Computed values

When Zn4P2IBr [I-4] is calculated with LDA, the ΔH_f is -0.5 eV/atom. We ran mBEEF on hexagonal Cu5Mg [P6/mmm, #191] and found that its ΔH_f is -0.1 eV/atom. When trigonal NbTaCN [P-3m1, #164] is calculated with PET-MAD-S 1.6 (machine-learned potential), the ΔH_f is -0.7 eV/atom. We ran HSE on tetragonal ZnK2SiTe4 [I-42m, #121] and found that its ΔH_f is -0.7 eV/atom. When tetragonal Al3AgRu4Ti2 [P4mm, #99] is calculated with GGA-PBEsol, the ΔH_f is -0.6 eV/atom. We ran optB86b-vdW on tetragonal Ge13C [I-4m2, #119] (remark: doubtful: it includes the strain energy of another functional's geometry) and found that its ΔH_f is 0.2 eV/atom. We ran r2SCAN+D3(BJ)-ATM on rhombohedral Cu4NaP3 [R-3m, #166] and found that its ΔH_f is -0.2 eV/atom. We ran HSE on La2Al2Se [R-3m] and found that its ΔH_f is -1.3 eV/atom.